{"formula": "Pd atom at the [1-210]-axis symmetric tilt grain boundary on the (10-12) plane of hcp Ru", "case": "lowest-energy site, one solute atom per 0.69 nm²", "xc": "r2SCAN", "nearest Ru neighbour distance from the Pd solute [angstrom]": 2.59, "Bader charge on the Pd solute atom [e]": -0.25, "Voronoi volume of the Pd solute [Å3]": 15.2}